Simulation summary

amorphous oxide with a metal composition of In:Ga:Zn = 4:2:3, 16 Ga atoms, non-defective cell, melt-quench realization 1
functional: HSE06 on r2SCAN geometries
remark: such values missed their lab check; a learned potential made the glass
mean size of the quadrupole coupling C_Q of ⁷¹Ga (over all): 14.4 MHz
mean size of the quadrupole coupling C_Q of ⁷¹Ga (over the 9 bonded to 4 O): 14.2 MHz
mean size of the quadrupole coupling C_Q of ⁷¹Ga (over the 7 bonded to 5 O): 14.8 MHz

aqueous-phase scission of the germanium–silicon bond in Ge(SiH$_{3}$)$_{3}$-SiH$_{3}$ (a molecular model for SiGe) by the F⁻ ion, direct mechanism with no adduct intermediate, 3 additional explicit waters, etchant concentration 1 mol/L
functional: ωB97M-V/SMD//B3LYP-D4
remark: this method missed its lab check; ωB97M-V's barriers for Ge and SiGe are far above those from measured etch rates
gas-phase electronic part of the Gibbs energy barrier at 25 °C: 62.2 kJ/mol
continuum solvation part of the Gibbs energy barrier at 25 °C: 74.0 kJ/mol
zero-point part of the Gibbs energy barrier at 25 °C: -9.7 kJ/mol
thermal enthalpy part of the Gibbs energy barrier at 25 °C: 0.5 kJ/mol
entropic (-TΔS) part of the Gibbs energy barrier at 25 °C: 55.4 kJ/mol

Cu substituting for Co at the coincidence interface of Si-terminated CoSi2(111) with Ti(0001), substituting on the most compressed Co site, one solute atom per 0.86 nm², matched at 7:12 surface cells, rotated by 10.9°, Ti strained by -2.2% and -2.2%
functional: r²SCAN
remark: not checked against measurements; an idealized interface, with no sites tried inside the Ti; the partner has distorted; the host has moments that may be an artifact; the interface was relaxed in a higher electronic state
segregation energy from a substitutional site in bulk CoSi2 (negative if bound): 0.27 eV

interstitial Cu in amorphous MgAl$_{2}$O$_{4}$, charge state +2, ground-state site in each structural model, averaged over models
functional: r²SCAN
remark: a learned potential made the glass
Bader charge of Cu: 1.15 e
net spin moment: 1 μB